Computed values

Task: estimate the r²SCAN result for Hf3ZrN2 [C2/m].
Answer: unscreened plasma frequency ωp from the r²SCAN functional 3.40 eV, line resistivity at 8 nm linewidth and 300 K (square cross-section, r2SCAN) 70.5 micro-ohm cm, ρph(77 K) from Ziman's formula with r2SCAN 8.69 micro-ohm cm, Drude transport lifetime τtr at T = 300 K 6.99 fs, r2SCAN relative temperature coefficient of the electron-phonon resistivity, d(ln ρ)/dT, at 300 K 0.387 % per K and maximum-to-minimum directional resistivity ratio from the r²SCAN functional 1.54

Task: estimate the the bands' velocities (r2SCAN, with PBEsol's spin-orbit correction) result for LaHfRh [P4/nmm].
Answer: unscreened plasma frequency ωp from the r²SCAN functional 4.30 eV

Task: estimate the r²SCAN result for TiV3Zn2C2 [P3m1].
Answer: unscreened plasma frequency ωp from the r²SCAN functional 2.48 eV, line resistivity at 8 nm linewidth and 300 K (square cross-section, r2SCAN) 85.2 micro-ohm cm, ρph(77 K) from Ziman's formula with r2SCAN 13.15 micro-ohm cm, Drude mean free time of electrons at 300 K from the r2SCAN functional 9.4 fs, r2SCAN relative temperature coefficient of the electron-phonon resistivity, d(ln ρ)/dT, at 300 K 0.376 % per K and maximum-to-minimum directional resistivity ratio from the r²SCAN functional 2.15

Q: What does the bands' velocities (r2SCAN, with PBEsol's spin-orbit correction) give for Nb3Sb [Pm-3n]?
A: The unscreened plasma frequency ωp from the r²SCAN functional is 2.28 eV.